Formula  Case  Theory  Remark  Result
aqueous [TiCl5(H2O)]⁻  octahedral, singlet  ωB97M-V/SMD//B3LYP-D4 with no outer waters  -  HOMO energy -9.700 eV; LUMO energy level (E$_{LUMO}$, potentially a diffuse state) -1.115 eV; continuum-model energy of solvation -214.1 kJ mol⁻¹; electric dipole moment with respect to the center of mass 6.12 D
[Co(NH$_{3}$)(H$_{2}$O)$_{5}$]³⁺(aq)  octahedrally coordinated, singlet spin state  ωB97M-V/SMD//B3LYP-D4 with no outer waters  -  HOMO energy -13.021 eV; LUMO energy level (E$_{LUMO}$, potentially a diffuse state) -1.366 eV; continuum-model energy of solvation -2020.3 kJ mol⁻¹; electric dipole moment with respect to the center of mass 5.36 D
[Mn(C$_{6}$H$_{5}$N$_{3}$)(H$_{2}$O)$_{5}$]²⁺(aq)  octahedral, sextet, ligand bound by 1 ring N, protonated at ring N; ligand, in any protonation state: benzotriazole  ωB97M-V/SMD//B3LYP-D4 with no outer waters  -  HOMO energy -9.277 eV; LUMO energy level (E$_{LUMO}$, potentially a diffuse state) 0.200 eV; continuum-model energy of solvation -795.7 kJ mol⁻¹; electric dipole moment with respect to the center of mass 14.23 D
[Ga(H$_{3}$SiO$_{4}$)(OH)(H$_{2}$O)$_{4}$]⁺ in aqueous solution  octahedral, singlet, ligand bound by 1 O, protonated at O ×3; ligand, in any protonation state: silicate  ωB97M-V/SMD//B3LYP-D4 with no outer waters  -  HOMO energy -10.896 eV; LUMO energy level (E$_{LUMO}$, potentially a diffuse state) 0.316 eV; continuum-model energy of solvation -344.9 kJ mol⁻¹; electric dipole moment with respect to the center of mass 7.80 D
aqueous [TeCl$_{4}$(H$_{2}$O)$_{2}$] complex  octahedrally coordinated, singlet spin state  ωB97M-V/SMD//B3LYP-D4 with no outer waters  -  HOMO energy -9.641 eV; LUMO energy level (E$_{LUMO}$, potentially a diffuse state) -0.824 eV; continuum-model energy of solvation -95.8 kJ mol⁻¹; dipole moment μ 8.60 D
TeCl$_{6}$²⁻ (aq)  octahedrally coordinated, singlet spin state  ωB97M-V/SMD//B3LYP-D4 with no outer waters  -  HOMO energy -8.422 eV; LUMO energy level (E$_{LUMO}$, potentially a diffuse state) -0.183 eV; continuum-model energy of solvation -644.4 kJ mol⁻¹; electric dipole moment with respect to the center of mass 0.04 D
[CoF$_{6}$]³⁻ in aqueous solution  octahedrally coordinated, singlet spin state  ωB97M-V/SMD//B3LYP-D4 with no outer waters  a species may have a lower form  HOMO energy -10.136 eV; LUMO energy level (E$_{LUMO}$, potentially a diffuse state) 1.352 eV; continuum-model energy of solvation -1955.3 kJ mol⁻¹; electric dipole moment with respect to the center of mass 0.00 D
[Al(C$_{6}$H$_{13}$NO$_{4}$)(OH)(H$_{2}$O)$_{4}$]²⁺(aq)  octahedral, singlet, ligand bound by 1 carboxyl O, protonated at alcohol O ×2 and amine N; ligand, in any protonation state: bicinate  ωB97M-V/SMD//B3LYP-D4 with no outer waters  -  HOMO energy -10.724 eV; LUMO energy level (E$_{LUMO}$, potentially a diffuse state) 0.454 eV; continuum-model energy of solvation -821.8 kJ mol⁻¹; electric dipole moment with respect to the center of mass 2.82 D
[Hf(NH$_{2}$O)(OH)(H$_{2}$O)$_{5}$]²⁺(aq)  distorted dodecahedral, singlet, ligand bound by 1 O on N and 1 amine N; ligand, in any protonation state: hydroxylamine  ωB97M-V/SMD//B3LYP-D4 with no outer waters  -  HOMO energy -10.302 eV; LUMO energy level (E$_{LUMO}$, potentially a diffuse state) 0.402 eV; continuum-model energy of solvation -979.0 kJ mol⁻¹; electric dipole moment with respect to the center of mass 15.04 D
[Pb(NH$_{3}$)$_{5}$]²⁺(aq)  roughly square pyramidal, singlet  ωB97M-V/SMD//B3LYP-D4 with no outer waters  -  HOMO energy -9.327 eV; LUMO energy level (E$_{LUMO}$, potentially a diffuse state) 0.597 eV; continuum-model energy of solvation -787.0 kJ mol⁻¹; electric dipole moment with respect to the center of mass 6.44 D
SiO$_{2}$(OH)$_{2}$²⁻ (aq)  tetrahedrally coordinated, S = 0 state  ωB97M-V/SMD//B3LYP-D4 with no outer waters  -  HOMO energy -8.659 eV; LUMO energy level (E$_{LUMO}$, potentially a diffuse state) 0.927 eV; continuum-model energy of solvation -1032.9 kJ mol⁻¹; electric dipole moment with respect to the center of mass 7.81 D
[ZnF$_{2}$(OH)(H$_{2}$O)]⁻(aq)  tetrahedrally coordinated, S = 0 state  ωB97M-V/SMD//B3LYP-D4 with no outer waters  -  HOMO energy -10.133 eV; LUMO energy level (E$_{LUMO}$, potentially a diffuse state) 0.792 eV; continuum-model energy of solvation -341.6 kJ mol⁻¹; electric dipole moment with respect to the center of mass 9.19 D
aqueous [Ag(CN)2]⁻  linear, singlet, ligand bound by 2 C; ligand, in any protonation state: cyanide  ωB97M-V/SMD//B3LYP-D4 with no outer waters  -  HOMO energy -9.870 eV; LUMO energy level (E$_{LUMO}$, potentially a diffuse state) 1.180 eV; continuum-model energy of solvation -181.4 kJ mol⁻¹; electric dipole moment with respect to the center of mass 0.01 D
[Co(NH$_{3}$)(OH)(H$_{2}$O)$_{4}$]²⁺(aq)  octahedrally coordinated, singlet spin state  ωB97M-V/SMD//B3LYP-D4 with no outer waters  -  HOMO energy -10.643 eV; LUMO energy level (E$_{LUMO}$, potentially a diffuse state) -0.431 eV; continuum-model energy of solvation -970.3 kJ mol⁻¹; electric dipole moment with respect to the center of mass 6.80 D
[Fe(C$_{2}$H$_{3}$N$_{3}$)(H$_{2}$O)$_{5}$]³⁺(aq)  octahedral, sextet, ligand bound by 1 ring N, protonated at ring N; ligand, in any protonation state: 1,2,3-triazole  ωB97M-V/SMD//B3LYP-D4 with no outer waters  -  HOMO energy -10.754 eV; LUMO energy level (E$_{LUMO}$, potentially a diffuse state) -2.734 eV; continuum-model energy of solvation -1770.3 kJ mol⁻¹; electric dipole moment with respect to the center of mass 7.65 D
aqueous [Ni(C2H8N2)(OH)(H2O)3]⁺  octahedral, triplet, ligand bound by 2 amine N; ligand, in any protonation state: ethylenediamine  ωB97M-V/SMD//B3LYP-D4 with no outer waters  -  HOMO energy -9.390 eV; LUMO energy level (E$_{LUMO}$, potentially a diffuse state) 0.641 eV; continuum-model energy of solvation -304.7 kJ mol⁻¹; electric dipole moment with respect to the center of mass 6.99 D